1. Ni₅La₉O₁₉ [Fmm2], interstitial Na atom: r2SCAN+U (remark: may include the filling of a band) Eb of one added Na atom 2.79 eV, intercalation voltage for one added Na atom 2.79 V
2. antiperovskite RhMn₃N [Pm3̄m]: r2SCAN E_form -0.5 eV per atom